HSE06 + SOC run on CdS/Zn0.0625Cd0.375Mg0.5625S0.4375Se0.5625 interface, pseudomorphic on CdS(001) finished: conduction-band edge of the second layer above that of the first layer = 0.660 eV, valence-band edge of the first layer above that of the second layer = -0.00616 eV, computed band gap of the first layer = 2.11 eV, computed band gap of the second layer = 2.76 eV
HSE06 + SOC run on GaP0.9375As0.0625/Ga0.6875Al0.3125P interface, pseudomorphic on GaP(110) finished: conduction-band edge of the second layer above that of the first layer = -0.179 eV, valence-band edge of the first layer above that of the second layer = 0.239 eV, computed band gap of the first layer = 2.15 eV, computed band gap of the second layer = 2.21 eV